* ScYCTe (P6₃mc), neutral Te-site vacancy, supercell of 32 atoms: TASK near-Fermi-level density of states (DOS, window half-width ≈ 0.4 eV) 0.291 states/eV per atom
* CuNi₆Ru (P4/mmm): vdW-DF2 near-Fermi-level density of states (DOS, window half-width ≈ 0.4 eV) 1.534 states/eV per atom, spin polarisation near the Fermi level -4.87 %, maximum site-projected spin moment 0.167 μB